crystal  symmetry  theory  maximum site-projected spin moment [μB]
K2NiFeF7  Imma  DFT-r2SCAN  4.270